DFT results

compound; space group; case; theory; remark; result; experimental value
Ca₃Ga₂P₄; C2/c, #15; -; HSE06; -; computed lowest direct bandgap 1.793 eV; -
Be3ZnSe4; P-43m; at 7.5 GPa; PBEsol; -; computed lowest direct bandgap 2.392 eV; -
AlSiS₃; P3̄1m, #162; constrained to the InSiS₃ lattice; HSE06+D3; -; computed lowest direct bandgap 3.258 eV; -
beta-gallium(III) oxide; C2/m, #12; -; optPBE-vdW; -; computed lowest direct bandgap 2.384 eV; smallest direct gap 4.9 eV (β, ARPES)
BaFCl; P4/nmm, #129; -; HSE06; -; computed lowest direct bandgap 6.838 eV; -
CuInAl₃GaO₈; R3m, #160; -; PBEsol0; -; computed lowest direct bandgap 2.301 eV; -
HfSeH₂; R3m, #160; constrained to the HfSH₂ lattice; r2SCAN; doubtful: two programs disagree under PBEsol; computed lowest direct bandgap 0.944 eV; -
sinoite (disilicon dinitride oxide); -; ε_biax = -1.5% in the (010) plane; B3PW91; -; computed lowest direct bandgap 7.274 eV; -
BaMgAg₂V₂O₈; P3̄, #147; uniaxially strained by +1.5% along [11̄00]; HSE06; -; "computed lowest direct bandgap 4.658 eV; strain energy E_s 0.932 meV per atom; uniaxial stress (+ tensile, − compressive) 1.469 GPa"; -
Cd₄MgS₄Se; R3m, #160; ε_biax = +0.8% in the (112̄0) plane; HSE06; -; computed lowest direct bandgap 1.768 eV; -
Cs₂CdO₂; I4/mmm, #139; -; M11; -; computed lowest direct bandgap 7.846 eV; -
Sr₂Ge₄Sb₃As; Cm, #8; -; N12-SX; -; computed lowest direct bandgap 0.248 eV; -
B₂AsSb; P4̄m2, #115; +1.5% shear deformation between [100] and [001]; r2SCAN; -; computed lowest direct bandgap 1.000 eV; -
ZnCdGa₄O₈; C2/m, #12; +1.2% shear deformation between [001] and [010]; PBEsol; -; computed lowest direct bandgap 0.882 eV; -
SiC (silicon carbide); P6̄m2, #187; under 1 GPa; LDA (VWN); -; computed lowest direct bandgap 1.870 eV; SiC (3C, F-43m) at ambient pressure: smallest direct gap 6.0 eV (298 K)
Ga₂Al₂P₃Sb; R3m, #160; -; RS-DDH; -; computed lowest direct bandgap 0.749 eV; -